RbLiNb2O6 in R32; SevenNet-0 (machine-learned potential); E_form: -2.36 eV atom⁻¹
trigonal lithium germanide Li13Ge5 in P-3m1, no. 164; PET-OMAD-S (machine-learned potential); lowest ω_opt(Γ) (< 0 if imaginary): 48.95 cm^-1
rhombohedral ordered Ga0.6Al0.4N in R3m, no. 160; r²SCAN; a: 3.147 Å; c: 38.56 Å; mass per unit volume: 5.018 g/cm³; mean nearest-neighbor separation: 1.915 Å
TaAs2 in I4/mmm; GGA-PBE; E_form: -0.24 eV atom⁻¹
trigonal potassium gold sulfide K4Au6S5 in P31m, no. 157; GGA-PBEsol; E_form: -0.58 eV atom⁻¹
monoclinic ordered Ge0.25Si0.75O2 in C2, no. 5, uniaxial strain ε = -1.5% along [010]; GGA-PBEsol; a: 7.126 Å; lattice constant b: 7.003 Å; c: 7.005 Å; mass per unit volume: 2.706 g/cm³; mean nearest-neighbor separation: 1.634 Å; shortest Ge–neighbor distance in the first coordination shell: 1.741 Å
GaAl in R-3m; GGA-PBE; mean atomic volume: 17.4 Å³/atom
rhombohedral cobalt nickel silicide Co7NiSi8 in R3, no. 146, -0.75% equibiaxial strain in (0001); GGA-PBEsol; ε_⊥ (normal to the (0001) plane): 0.582 %
Na2Cd3Se4 in P-43m; PET-OMat-S (machine-learned potential); lowest ω_opt(Γ) (< 0 if imaginary): 43.82 cm^-1
HfZr3O8 in Amm2, -1% biaxial strain in the (001) plane; GGA-PBE; mean atomic volume: 11.2 Å³/atom
monoclinic iridium cobalt nickel silicide Ir2CoNi5Si8 in Pm, no. 6; PET-OMat-S (machine-learned potential); mean atomic volume: 12.8 Å³/atom
In3Sc3B2N8 in P3m1; BLYP; theoretical direct band gap: 0.460 eV
SnSi11 in C222, at 3 GPa; GGA-PBEsol; mean atomic volume: 15.6 Å³/atom
NaAgNiO2 in Cmc21; PBE+U; net magnetization: 0.00 μB/atom
tetragonal Li6NI3 in I4/m, no. 87; PBEsol+D3(BJ); theoretical direct band gap: 2.402 eV
B2 RuAl in Pm-3m, +2.4% uniaxial strain along [001], other dimensions held; SevenNet-l3i5 (machine-learned potential) (remark: without LO-TO splitting); ω_max(Γ): 225 cm^-1
monoclinic KCrAs2O7 in C2, no. 5; GGA-PBE; effective mass of electrons: 0.71 m₀
monoclinic gallium aluminum oxide GaAlO3 in Cm, no. 8; SCAN; direction-averaged hole mass m_h (harmonic mean): 3.687 m₀
Cu2InGaO4 in P-3m1, at 6 GPa; HSE; theoretical direct band gap: 3.191 eV
tetragonal lithium europium antimonide LiEu4Sb2 in I-42d, no. 122; PBE+U; a: 9.894 Å; c: 10.14 Å
orthorhombic IrCuAl2 intermetallic in Cmme, no. 67, +2.4% equibiaxial strain in (010); PET-OMAD-S (machine-learned potential); strain energy E_s: 15.87 meV atom⁻¹; mean in-plane stress (negative in compression): 7.763 GPa
hexagonal Mg2PBr in P-6m2, no. 187; GLLB-SC; effective mass of electrons: 0.33 m₀
C49 TiSi2 in Cmcm, no. 63, shear strain of +3% between the [100] and [010] directions; LDA; density of electronic states g(E) within roughly 0.2 eV on either side of the Fermi level: 0.260 states/eV per atom; strain energy E_s: 4.819 meV atom⁻¹; shear stress component: 3.761 GPa
cubic KLaHfNbO6 in F-43m, no. 216; GGA-PBEsol; E_form: -3.00 eV atom⁻¹
orthorhombic hafnium iridium silicide HfIrSi2 in Pmma, no. 51; PET-OMat-S (machine-learned potential); bulk elastic modulus: 154 GPa
cubic ordered Si0.5Ge0.5O2 in F-43m, no. 216; PBE0; theoretical band gap: 6.87 eV
rhombohedral lithium bismuth niobium oxide Li2BiNbO6 in R3, no. 146, uniaxial strain ε = +1% along [0001]; GGA-PBEsol; mean strain normal to the load axis: -0.289 %
InBN2 in P3m1; mBJ; theoretical direct band gap: 1.527 eV
hexagonal GaN, +1.5% equibiaxial strain in (0001); Tersoff (force field); strain energy E_s: 6.602 meV atom⁻¹; mean in-plane stress (negative in compression): 6.091 GPa
hexagonal close-packed Ni, at 4.5 gigapascals; GGA-PBEsol (remark: doubtful); mean Fermi speed: 1.999 10⁵ m/s
tetragonal lead niobium ruthenium oxide Pb2NbRuO6 in P4/mmm, no. 123; GGA-PBE; mean atomic volume: 13.2 Å³/atom
Hf2Ti2AlN5 in Imm2; GGA-PBEsol; E_form: -1.70 eV atom⁻¹